r²SCAN+rVV10 gives Rb2PbHfS4 [C2/c] a Bader partial charge averaged over Rb sites of 0.80 e, a Bader partial charge averaged over Pb sites of 1.06 e, a Bader partial charge averaged over Hf sites of 2.26 e and a Bader partial charge averaged over S sites of -1.23 e.
DFT-r2SCAN gives Ca4CuAu intermetallic [C2/c, no. 15] a Bader partial charge averaged over Ca sites of 1.20 e, a Bader partial charge averaged over Cu sites of -2.16 e and a Bader partial charge averaged over Au sites of -2.63 e.